Calculated properties

the reaction Ru(C2H5)Cp(CO)2* → RuCp(CO)2* + C2H5* on Ru(10-15) precovered with 8.9 CO per nm², 1.69 nm² cell by RPBE//rev-vdW-DF2 (remark: the barrier may be far too high, as the path may not begin at the reactant's lowest pose; it binds differently on the clean surface) => ΔE_TS relative to the clean surface (gas-phase reference for both) 2.59 eV